Computed values

PBE0-D3(BJ)/SMD//B3LYP-D4 with 12 explicit outer waters gives the addition of H⁺ and HSO4⁻ to [Nb(SO4)(OH)3(H2O)2](aq) with loss of H2O to produce [NbO(HSO4)(SO4)(H2O)3](aq) (ligand, in any protonation state: sulfate) (remark: not checked against measurements, and ωB97M-V/SMD's mean absolute error on binding constants is 2.5 log units) a log_10 K (25 °C) of -5.9.
r²SCAN gives an O atom (bonded to 1 In and 2 Ga; 3.82 Å from the defect) at an O vacancy holding one H (charge +1; as H on metal; the missing O was bonded to 1 In, 1 Ga and 1 Zn; nearest metals Ga at 1.7 Å, In at 2.0 Å, Zn at 3.2 Å, Ga at 3.2 Å and In at 3.7 Å) in amorphous indium gallium zinc oxide with an atomic ratio of In:Ga:Zn = 3:2:1 (remark: not checked against measurements; a learned potential made the glass; includes a lasting rearrangement of the glass; without the cell's charged background, about 0.2 eV higher per unit of positive charge; with the core hole its sign may differ) an initial-state ΔBE(O 1s) vs. the O mean in the defect-free film of 0.24 eV and an O 1s binding energy shift without final-state effects, relative to the same atom in the absence of the defect of 0.04 eV.
LAK ΔSCF on r2SCAN geometries gives a Ti atom (bonded to 1 H at 1.92 Å and 5 N at 2.04 to 2.16 Å; bonded to the added H; 1.9 Å into the electrode from the electrode's outer plane) at interstitial H (3.6 Å into the electrode from the electrode's outer plane) in a stack of amorphous Al2O3 sandwiched between TiN(001) electrodes (remark: atoms' shifts narrowly missed their lab check; one small model of the interface; the stack has a lower, rebuilt form) a Ti 2p core-level shift relative to the same atom in the defect-free structure of -0.20 eV.
HSE06//r2SCAN+rVV10 gives initially bare α-quartz SiO2(0001), closed by siloxane bridges, after replacing 7.0 O per nm² by 2 Cl each (1.44 nm² cell) (remark: a rebuilt layer, which a real surface needn't reach) a vacuum potential energy step change from the unmodified surface, relative to the deep-slab potential of 0.07 eV.
DD-PBE0 on r2SCAN geometries gives Ir_i in a-SiBCN:H (8% H) (in charge state +1, E_F = (E_VBM + E_CBM)/2, averaged over the most favourable site per cell) (remark: not checked against measurements; the glass is a bond-switching model; the guest binds to a flaw of the glass in some cells; an electronic state is unsure; the glass settled further in some cells) an incorporation energy relative to an isolated Ir atom of -6.49 eV.
DD-PBE0 on HSE06 geometries gives niobium substituting for hafnium next to an oxygen vacancy defect (Nb_Hf–Vac_O) in monoclinic HfO2 (charge 0, spin 1/2, on the O site with 4 Hf at a mean 2.20 Å, about C1 symmetry, nucleus: Hf with 6 O at 2.06 to 2.19 Å, 3.35 Å from the atom with the most spin) a N↑ − N↓ in the atom's Voronoi cell of -0.008 electrons.
HSE06-D3(BJ)//r2SCAN+rVV10 predicts that the etch step (*N)(*O)2Si(OH) + H2O(g) + H2O(g) → (*O)2Si(OH)2 + *NH + H2O(g) (H2O breaking the Si-N back bond, with a second H2O as the proton's relay) on amorphous Si2N2O with 1.7 NH2, 3.4 OH and 3.4 NH per nm² (at the Si that starts bonded to O at 1.62, O at 1.63, O at 1.63 and N at 1.71 Å, whose 1.71 Å bond breaks, 1.18 nm² cell) (remark: r2SCAN+rVV10 missed its lab check on barriers; a higher saddle may lie on the way; a lower path may exist; its edge-sharing tetrahedra may be unusually reactive; one patch of a glass that a learned potential made; one site of one small amorphous model; the surface is metastable, as it has a lower form) has a barrier height ΔE‡ above the adsorbed pre-reaction complex of 1.99 eV, a ΔE‡ measured from the separated reactants of 0.51 eV and a backward barrier from the surface-bound products of 1.35 eV.
HISS predicts that H_i defect in amorphous In-Ga-Zn oxide, cation ratio In:Ga:Zn = 1:4:1 (structure 4, 174 atoms per cell, E_F = E_C, μ = ½E(H2)) (remark: a learned potential made the glass; not checked against measurements) has a lowest formation energy over sites at charge -1, considering only hydride configurations at -1 of 0.26 eV.
rev-vdW-DF2//r2SCAN+rVV10 predicts that the ligand transfer F* + AlCl(CH3)2 → Cl* + AlF(CH3)2, which hands Cl to a top Zr atom (originally bonded to 5 F and 3 O; already with 2 Cl in place of as many F) on fluorinated monoclinic ZrO2(-111), with 18.0 F per nm² (1.33 nm² cell) (remark: r2SCAN+rVV10 missed its lab check on barriers; the starting surface has a lower form; the surface is metastable, as it has a lower form) has a barrier height measured from the adsorbed state of 0.76 eV, an energy of the TS referenced to the separated reactants of -0.41 eV and a backward barrier from the adsorbed product state of 0.39 eV.
HSE06 (partly with r2SCAN force constants) + T-matrix and Boltzmann transport predicts that a potassium substitutional (K_Si) in diamond cubic Si in Fd-3m (neutral, off-center K, 1 unpaired electron, defect concentration 1×10²⁰ cm⁻³) (remark: the same calculation in r2SCAN missed its lab check; leaves out scattering by the defect's spin or reorientation; from a small supercell, whose images affect the defect strongly; rough, as an atom is too loosely held to be harmonic) has a relative lowering of the 300 K lattice thermal conductivity of 68 % and an increase in thermal resistivity at room temperature of 12 m K/kW.
r²SCAN gives the (0001) surface of SiC in P63mc (6H polytype, 30.2 Å slab, relaxed in the 1×1 cell, cut between atomic planes 1.89 Å apart, with Si outermost on one side and C on the other, on the side cut with Si outermost, for the C atom 0.61 Å below the outermost atom) (remark: may depend on the slab's thickness) a z − z_bulk (z along the outward surface normal) of 0.01 Å, a displacement parallel to the surface from the ideal bulk site of 0.00 Å, a net Bader charge of -2.74 e, a closest C-Si contact of 1.88 Å and a local magnetic moment of 0.09 Bohr magnetons.
HSE06 ΔSCF predicts that a Ge atom (bonded to 2 Si at 2.42 to 2.47 Å and 1 Ge at 2.45 Å; 2.1 Å from the defect's centre; 6.4 Å into the Si0.5Ge0.5 from the interface) at a Ge vacancy (charge -1; spin moment 1 μB; 7.8 Å into the Si0.5Ge0.5 from the interface) in a stack of pseudomorphic Si0.5Ge0.5 on Si(001) (remark: atoms' shifts narrowly missed their lab check; one small model of the interface; the mean of any spin-split line) has a shift in the germanium 2p core-electron binding energy from its mean inside the pristine Si0.5Ge0.5 of -0.81 eV.
rev-vdW-DF2 gives the elementary step N2H4* + F* ⟶ NH2NH* + HF* on F-precovered Ir(211) at 12.8 F per nm² (periodic surface cell of 1.09 square nanometres) (remark: not checked against measurements; the layer rearranges into a higher form than its reference, and a lower one may exist; an adsorbed state may be short-lived) a ΔE_rxn (species adsorbed separately) of 0.48 eV.
r²SCAN predicts that an O atom (bonded to 2 Ga and 2 Zn; 3.66 Å from the defect) at an O vacancy (charge +2; the missing O was bonded to 2 Ga and 1 Zn; nearest metals Zn at 2.2 Å, Ga at 2.4 Å, Ga at 2.9 Å, Zn at 3.3 Å and Ga at 3.3 Å) in amorphous Ga-Zn oxide (Ga:Zn = 5:1) (remark: such values missed their lab check; a learned potential made the glass; includes a lasting rearrangement of the glass) has a C_Q(¹⁷O) of -1.87 MHz and a quadrupolar asymmetry of 0.82.
r2SCAN+rVV10 predicts that a 5-atom Al cluster on TiN(111) capped by 1 ML F occupying the N sites of the following layer (putative global minimum, unreacted with the surface) (remark: this method missed its lab check; the intact adatom is only metastable; a larger cell may hold a lower, longer shape; rests on an intact structure that is metastable against reacting with the surface; an idealized termination) has a binding energy per atom relative to isolated adatoms (positive = bound) of 0.90 eV and an energy to remove one atom from the cluster as an isolated adatom of 1.81 eV.
r2SCAN molecular dynamics predicts that one impact of a neutral 25 eV Ar atom on half-monolayer O on Mo(110), (2×1) structure with O in threefold-coordinated hollow sites (θ = 0°, impact point 0.1 Å from the centre of the largest gap among the topmost atoms, trajectory 1.57 Å from Mo 0.1 Å beneath the top and 1.60 Å from Mo 0.1 Å beneath the top, T = 0 K) (remark: one trajectory, not a mean) has a kinetic energy of all atoms neither sputtered nor reflected at the end of the run (371 fs) of 6.25 eV, a final potential energy gain after 371 fs of 9.36 eV and a cumulative energy removed by heat-bath damping at the end of the run (t = 371 fs) of 6.68 eV.
r2SCAN on HSE06 geometries gives zinc substituting for lanthanum (Zn_La) in hexagonal La2O3 (charge 0, spin 1/2, about Cs symmetry, nucleus: O with 5 La at 2.70 to 2.80 Å and 3 O at 2.97 to 3.11 Å, with the most spin) (remark: a lower, rearranged state exists) an e²qQ/h for ¹⁷O of -14.1 MHz and a N↑ − N↓ in the atom's Voronoi cell of 0.792 electrons.
r²SCAN predicts that gold substituting for gallium (Au_Ga) in CuAu-I ordered In0.5Ga0.5As in P-4m2 (N↑ − N↓ equivalent to 0 μB at q = 0 and 1 μB at q = -1) (remark: the spin is unsure) has a total mass-weighted distortion ΔQ (0/-1) of 1.79 amu^½ Å and a max. atomic displacement, 0/-1 of 0.06 Å.
r2SCAN on HSE06 geometries gives hafnium substituting for aluminum next to an oxygen vacancy defect (Hf_Al–Vac_O) in sapphire (Al2O3) (charge -1, spin 1, about C1 symmetry, nucleus: Al with 5 O at 1.83 to 2.07 Å, 2.65 Å from the atom with the most spin, mean of 2 alike) (remark: the ground state is unsure) a ²⁷Al quadrupolar coupling constant of -9.02 MHz and a N↑ − N↓ in the atom's Voronoi cell of 0.192 electrons.
HSE gives Ga interstitial near the amorphous Al2O3/amorphous InGaZn4O7 interface (located 0.2 Å inside the amorphous Al2O3 layer from interface 1, coordinated by 4 O at charge +3 and by 3 O + 2 Zn at charge +1) (remark: one site in one model; includes a wider rearrangement of the stack; the defect moves or rebonds away from this site; not converged with the cell's size; its depth differs with its charge; this method missed its lab check) a Hubbard U of the defect level, U_eff, with q = +2 as the middle charge state of -1.20 eV.
HSE gives Pt on Al's site in wurtzite AlN in P63mc (charge +2, spin 1/2, about Cs symmetry, nucleus: Pt with 4 N at 1.97 to 2.03 Å, part of the defect and with the most spin) (remark: transition-metal guests' couplings missed their lab check; much of the isotropic part may be the PAW potential's error; the orbital term is left out, and may be large) a platinum-195 hyperfine interaction principal value of least magnitude of -274 MHz, a principal component of A(¹⁹⁵Pt) with the middle absolute value of -881 MHz, a ¹⁹⁵Pt principal hyperfine coupling constant (largest in magnitude) of -1394 MHz and a ¹⁹⁵Pt isotropic hyperfine coupling, core-polarization part of -687 MHz.
HISS gives fluorine substituting for oxygen next to lithium substituting for zinc (F_O–Li_Zn) in InGaZnO4 (indium gallium zinc oxide) in P2/m (ordered-cation model, O site with local environment In×3, Zn×1, mean 2.12 Å, N↑ − N↓ equivalent to 2 μB at q = +2 and 1 μB at q = +1) a total mass-weighted distortion ΔQ (+2/+1) of 2.97 amu^½ Å and a max. atomic displacement, +2/+1 of 0.16 Å.
PBE0-D3(BJ)//ωB97X-D3(BJ) predicts that the gas-phase dissociative ionization e⁻ + Zr(NMe2)2 → Zr(NMe2) + NMe2⁺ (rearranged) + 2 e⁻ (remark: not checked against measurements; a ground state's spin is unsure) has an E_th (thermochemical, 0 K) of 9.75 eV.
r²SCAN gives α-In2Se3-type In2S2Se QL, atomic order S-In-Se-In-S (bottom first) (in a form that is polar, but stacked as AbBaC, on its own relaxed lattice) (remark: not checked against measurements) a relative energy (polar phase set to zero) of 2.61 meV per 5-atom cell.
r²SCAN predicts that oxygen substituting for nitrogen next to hydrogen at an interstitial site (O_N–H_i) in β-Si3N4 (N site surrounded by 3 Si atoms averaging 1.73 Å away, m_tot(q = -1) = 1 μB, m_tot(q = -2) = 0 μB, q = -2 not in its ground-state configuration) (remark: one charge is never the lowest (negative U); the pair isn't bound at some charges; such values missed their lab check) has an E(q = -1, R_eq of q = -2) − E(q = -1, R_eq of q = -1) of 2.03 eV, a Huang–Rhys factor in charge state -1, starting from the geometry of charge state -2 of 43, an accepting-mode phonon energy ħΩ for charge state -1, along the -1/-2 configuration coordinate of 45 meV, an accepting-mode phonon energy ħΩ for charge state -2, along the -1/-2 configuration coordinate of 52 meV and an emission FWHM at 0 K for hole capture in charge state -2 of 0.80 eV.
r2SCAN+rVV10//rev-vdW-DF2 gives CH3 on N(CH3)2-covered C54 TiSi2(111) (Si-terminated, initially 3.7 N(CH3)2/nm²) (periodic surface cell of 1.36 square nanometres) (remark: the same calculation in rev-vdW-DF2 missed its lab check on clean surfaces) a ΔE_ads (negative for stable adsorption) of -1.83 eV and a shift in adsorption energy vs. the clean surface (positive if weaker) of 0.26 eV.
CCSD(T)//ωB97X-D3(BJ) predicts that the gas-phase proton-transfer reaction W(NH2)2F4 + NH3 → W(NH2)3F3 + HF (remark: the same calculation in ωB97M-V missed its lab check on activation energies; its basis overbinds saddles with such heavy atoms, so the barrier is probably too low) has a singlet TS enthalpy relative to isolated reactants (T = 298 K) of 64.4 kJ mol⁻¹.
LDA on r2SCAN+rVV10 geometries predicts that a free-standing (111) slab of polar orthorhombic (Pca21) HfO2 with 6 cation layers (polar axis c, with 1 × (OH⁻ added on the positive face and H⁺ added on the negative face), doped with 1 Ti for Hf per 45 Å² cell, dopants in the middle layers) (remark: not checked against measurements) has an E_sol (from rutile TiO2, releasing m-HfO2) of 0.365 eV per Ti.
r²SCAN gives a Ga atom (bonded to 5 O; 2.97 Å from the defect) at interstitial H (charge -1; as a hydroxyl; nearest metals Zn at 2.6 Å, In at 2.9 Å, In at 2.9 Å, Ga at 3.0 Å and In at 3.1 Å) in amorphous indium gallium zinc oxide with an atomic ratio of In:Ga:Zn = 3:1:1 (remark: such values missed their lab check; a learned potential made the glass; it may ionize in a larger cell; metals trap two of the electrons, and in HSE06 such forms are almost never as stable as charge +1) a NQCC C_Q for Ga-71 of 15.0 MHz and a quadrupolar asymmetry of 0.45.
r²SCAN gives an H atom (neighbours Ga at 1.62 Å (which has 4 O), In at 2.27 Å (5 O); nearest O at 2.55 and 2.62 Å) at an O vacancy holding one H (charge -1; as H on metal; the missing O was bonded to 2 In and 2 Ga; nearest metals Ga at 1.8 Å, In at 2.4 Å, Ga at 2.5 Å, In at 3.1 Å and In at 3.3 Å) in amorphous indium gallium zinc oxide with an atomic ratio of In:Ga:Zn = 2:3:1 (remark: such values missed their lab check, which had only other elements; a learned potential made the glass; it may ionize in a larger cell; metals trap two of the electrons, and in HSE06 such forms are almost never as stable as charge +1) a ²H QCC (C_Q) of 0.063 MHz and a quadrupolar asymmetry of 0.17.
G0W0@ωB97X-D3(BJ)//ωB97X-D3(BJ) predicts that gaseous Ta(NtBu)H (name: (tert-butylimido)hydridotantalum) (remark: not checked against measurements; a ground state's spin is unsure; spin-contaminated; lacks the spin-orbit correction) has a binding energy of the occupied level numbered 7 from the HOMO, degenerate sets counted once of 13.9 eV, a binding energy of the occupied level numbered 8 from the HOMO, degenerate sets counted once of 15.2 eV, a binding energy of the occupied level numbered 9 from the HOMO, degenerate sets counted once of 15.4 eV, a binding energy of the occupied level numbered 10 from the HOMO, degenerate sets counted once of 17.6 eV, a binding energy of the occupied level numbered 11 from the HOMO, degenerate sets counted once of 22.3 eV and a binding energy of the occupied level numbered 12 from the HOMO, degenerate sets counted once of 22.7 eV.
r²SCAN predicts that an ordered substitutional alloy with Rh occupying 1/16 of the Ru sites in Ru in P63/mmc (electrically neutral P-6m2 cell of Ru15Rh, tensile test along [0001], fully relaxed apart from the imposed strain) has an ε_trans along [2-1-10] at ε_axial = +10.9% of -1.9 %, an ε_trans along [2-1-10] at ε_axial = +12.5% of -2.2 % and an ε_trans along [2-1-10] at ε_axial = +15% of -2.7 %.